Formula, Symmetry, System, Theory, Remark, Result
monoclinic PtCl3I, No. 12, +2.4% biaxial strain in the (001) plane, r2SCAN+D3(BJ), -, strain energy 3.326 meV atom⁻¹; ⟨σ∥⟩ (tension positive) 0.888 GPa
AgAlSiS4, I-4, -0.5% biaxial strain in the (001) plane, N12, -, strain energy 0.220 meV atom⁻¹; ⟨σ∥⟩ (tension positive) -0.196 GPa
hexagonal platinum disulfide, No. 186, "+1.6% biaxial strain in the (0001) plane, other dimensions held", r2SCAN+D3(BJ), -, strain energy 7.448 meV atom⁻¹; ⟨σ∥⟩ (tension positive) 3.862 GPa
rhombohedral KNa2Au3SbP, No. 160, "+1.6% biaxial strain in the (0001) plane, other dimensions held", DFT (r2SCAN), -, strain energy 2.617 meV atom⁻¹; ⟨σ∥⟩ (tension positive) 0.995 GPa
MgCoGe, P4/nmm, +0.75% biaxial strain in the (001) plane, PET-OMAD-S (machine-learned potential), -, strain energy 0.955 meV atom⁻¹; ⟨σ∥⟩ (tension positive) 1.359 GPa
tetragonal InAl2NAs2, No. 119, +3% biaxial strain in the (001) plane, SevenNet-0 (machine-learned potential), -, strain energy 9.780 meV atom⁻¹; ⟨σ∥⟩ (tension positive) 3.014 GPa
rhombohedral W2GaC, No. 160, +2.4% biaxial strain in the (0001) plane, DFT (PBEsol), doubtful, strain energy 9.713 meV atom⁻¹
orthorhombic GaBiO4, No. 65, +2.25% shear strain between [100] and [001], DFT (r2SCAN), -, strain energy 1.183 meV atom⁻¹; shear stress component 1.435 GPa
rhombohedral SnGe, No. 166, +2% biaxial strain in the (0001) plane, PET-OMat-S (machine-learned potential), -, strain energy 6.445 meV atom⁻¹; ⟨σ∥⟩ (tension positive) 1.625 GPa
Mg2Cd5STe6, R3m, "+2.4% biaxial strain in the (0001) plane, other dimensions held", PET-MAD-S 1.6 (machine-learned potential), -, strain energy 10.18 meV atom⁻¹; ⟨σ∥⟩ (tension positive) 1.927 GPa
tetragonal Cs2ThBr5I, No. 107, "+1.6% uniaxial strain along [100], other dimensions held", DFT (r2SCAN), -, strain energy 0.530 meV atom⁻¹; uniaxial stress σ (positive in tension) 0.242 GPa
rhombohedral MgHfN2, No. 166, -0.5% uniaxial strain along [0001], DFT (r2SCAN), -, strain energy 0.352 meV atom⁻¹; uniaxial stress σ (positive in tension) -1.892 GPa
cubic ZrAuIn, No. 216, -0.75% biaxial strain in the (111) plane, DFT (PBEsol), -, strain energy 1.847 meV atom⁻¹; ⟨σ∥⟩ (tension positive) -1.726 GPa
paraelectric barium aluminate, -, "+1.5% uniaxial strain along [1-100], other dimensions held", r2SCAN+rVV10, -, strain energy 1.523 meV atom⁻¹; uniaxial stress σ (positive in tension) 2.190 GPa
rhombohedral indium monotelluride, No. 166, -1.6% biaxial strain in the (0001) plane, PET-OMAD-S+D3(BJ) (machine-learned potential), -, strain energy 3.446 meV atom⁻¹; ⟨σ∥⟩ (tension positive) -1.066 GPa
orthorhombic TaNbBi2, No. 25, "+2% biaxial strain in the (010) plane, other dimensions held", HISS, -, strain energy 13.70 meV atom⁻¹; ⟨σ∥⟩ (tension positive) 4.968 GPa